With r²SCAN+rVV10, we obtain for the (010) surface plane of Pb2GeTe2Se2 (space group P2_1/m, no. 11) a γ_surf of 0.31 J m⁻².

Calculations on V6O13 (space group C2/m, no. 12) with r2SCAN yield an equilibrium crystal shape (ECS) elongation of 1.19, a particle flatness (Wulff model) of 1.65, a percentage area of the main crystallographic form in the equilibrium habit of 49 %, a Wulff-averaged surface energy of 0.599 J m⁻², an E_f of a 5 nm nanoparticle of -2.528 eV/atom and a sphericity of the Wulff shape of 0.82.

Calculations on MgZn4O5 (space group P3m1, no. 156) with r2SCAN yield a D_calc of 5.13 g/cm3, an energy above the convex hull of competing phases of 22 meV per atom and an E_coh of 4.04 eV/atom.

With r²SCAN+U, we obtain for SrV2O6 (space group Pnma, no. 62) a D_calc of 4.22 g/cm3 and an energy above the convex hull of competing phases of -5 meV per atom.